formula  symmetry  system  functional  remark  surface energy [J/m²]
full-Heusler Ru₂TaGa  -  (100) facet  r²SCAN+rVV10  -  3.51
MgPt2Si  P63/mmc  (21-30) surface  DFT (r2SCAN)  -  1.44
Pt₃GaGe₅  Pmn2₁  (001) facet  DFT (r2SCAN)  -  1.05
ordered Mg₀.₅Zn₀.₅S  P4̄m2  (100) facet  DFT (r2SCAN)  -  0.60
Cd2SiO4  R-3  (11-20) surface  r²SCAN+rVV10  -  0.95
PtCu₂Zn  P4/mmm  (212) facet  r²SCAN+rVV10  -  2.03
Mg₃₂TeSe₂₅S₆  P6̄m2  (101̄0) facet  DFT-PBEsol  -  0.64
Sr3Ru4Sn13  Pm-3n  (210) surface  DFT (r2SCAN)  -  0.85
TaIr8  I4/mmm  (110) surface  DFT (r2SCAN)  -  2.99
Ba2NiGe2  P21/m  (001) surface  DFT (r2SCAN)  -  0.34
Ga3BO6  Pnma  (101) surface  DFT (r2SCAN)  -  1.17
Cs₃AlO₃  C2/m  (110) facet  DFT (r2SCAN)  perhaps lowered by a distortion  0.25
Ti2TaSn2C2  R-3m  (0001) surface  DFT (r2SCAN)  -  0.40
KRh₄Zn₂As₂  P4/mmm  (001) facet  DFT (r2SCAN)  -  0.39
A15 Mo₃Ga  -  (110) facet  DFT (r2SCAN)  -  2.86
Mg4MnGe3O12  R-3  (01-12) surface  r²SCAN+U  -  1.38